DFT results

When Ti₂WZr₂C₅ [No. 160] (+2% axial strain along [0001] at fixed cross-section) is calculated with PBEsol, the DOS near E_F (about ±0.2 eV) is 0.244 states/eV per atom, the E_strained − E_unstrained is 6.567 meV atom⁻¹ and the uniaxial stress σ (positive in tension) is 9.625 GPa.
When Tl₂GeSe₃ [No. 2] is calculated with PET-MAD-S 1.6 (machine-learned potential), the cell volume per atom is 30.4 Å³/atom.
We ran EV93 on BiMn₂Na₃O₆ [No. 5] (biaxially strained by +2.25% in the (001) plane, cell otherwise fixed) and found that its net spin moment is 0.00 μ_B/atom.
We ran r2SCAN+rVV10 on C₁₈H₁₄O₂Se₂ [No. 2] (at the lattice parameters of C₁₈H₁₄O₂S₂) and found that its CBM effective mass is 1.14 mₑ.
When Sc₃YBN₅ [No. 44] is calculated with r2SCAN, the enthalpy of formation is -1.32 eV atom⁻¹.
We ran PET-OMat-S (machine-learned potential) on MoV₂Si₂ [No. 127] and found that its elastic tensor component C44 is 122.4 GPa, its polycrystalline Poisson's ratio ν (Hill average) is 0.272, its polycrystalline P-wave velocity is 7.343 km s⁻¹, its S-wave velocity of the polycrystalline material is 4.107 km s⁻¹ and its Debye temperature from elastic constants is 570.1 K.
When Cu₃Al₂Ni [No. 47] is calculated with PBEsol, the cell volume per atom is 11.9 Å³/atom.
We ran r2SCAN on Ga₂Sc₃In₂N₇ [No. 107] and found that its cell volume per atom is 11.4 Å³/atom.
We ran MACE-MPA-0 (machine-learned potential) on La2Ni4ZnGa3 [P-4m2] (remark: without LO-TO splitting) and found that its highest-frequency Γ mode without LO–TO splitting is 196 cm-1.
When Sc₃S₄ [No. 65] is calculated with r2SCAN-L, the cell volume per atom is 19.8 Å³/atom.
We ran HSE06 on Cs3MoO3F3 [R3] and found that its cell volume per atom is 22.0 Å³/atom.
We ran r2SCAN on t-VLaO₄ and found that its CBM effective mass is 1.24 mₑ.
We ran WC on Al₂AuPd [No. 12] (remark: doubtful: it includes the strain energy of another functional's geometry) and found that its ΔE (vs. P-3m1 phase) is -88.60 meV atom⁻¹.
We ran PBEsol on BiBa₂AsO₆ [No. 225] and found that its enthalpy of formation is -2.08 eV atom⁻¹.
When GaCu₂Fe [No. 225] (at 6 GPa) is calculated with LDA, the cell volume per atom is 11.2 Å³/atom.
We ran PET-OMat-S (machine-learned potential) on Se [Pm-3m] (at 1.5 GPa) and found that its bulk elastic modulus is 62 GPa. In the lab, Se (hexagonal, P3121) at ambient pressure shows a bulk modulus of 9.1 GPa (298 K).
When SrMnIrAs2 [F222] (-1.6% uniaxial strain along [001]) is calculated with PBEsol, the length of lattice vector a is 5.625 angstrom, the b-axis length is 5.629 angstrom, the lattice parameter c is 12.09 angstrom, the volumetric mass density is 8.412 g/cm^3, the average nearest-neighbor distance ⟨d_NN⟩ is 2.596 angstrom and the distance from iridium to the closest atom in its first coordination shell is 2.434 angstrom.
When ZrGe₃ [No. 63] is calculated with HSE06, the enthalpy of formation is -0.40 eV atom⁻¹.
We ran MACE-MPA-0 (machine-learned potential) on ordered In₀.₇₅Ga₀.₂₅As₀.₇₅P₀.₂₅ [No. 123] ((001) in-plane biaxial strain of -2.4%) and found that its E_strained − E_unstrained is 12.79 meV atom⁻¹ and its mean in-plane normal stress in the tension-positive convention is -4.155 GPa.
When BaHTeI [P63mc] is calculated with LDA (remark: doubtful: it relaxed to a cell whose proportions differ from the given one's by over 8%), the elastic tensor component C44 is 11.29 GPa.
We ran B1WC on PbNiC2O6 [R-3m] and found that its calculated VBM–CBM gap is 3.74 eV.
When ordered PtGe₀.₅Si₀.₅ [No. 129] is calculated with rSCAN, the DOS near E_F (about ±0.2 eV) is 0.185 states/eV per atom.
When ZrB [No. 62] is calculated with r2SCAN, the DOS near E_F (about ±0.2 eV) is 0.578 states/eV per atom, the arithmetic mean of the Voigt and Reuss shear moduli is 144.9 GPa, the aggregate Young's modulus Y (VRH) is 341.5 GPa, the polycrystalline Poisson's ratio ν (Hill average) is 0.178, the polycrystalline P-wave velocity is 7.706 km s⁻¹ and the S-wave velocity of the polycrystalline material is 4.821 km s⁻¹.
We ran EAM (force field) on Ti7CoCu8 [Pmm2] (+3% uniaxial strain along [001]) and found that its E_strained − E_unstrained is 1.135 meV atom⁻¹ and its uniaxial stress σ (positive in tension) is 0.804 GPa.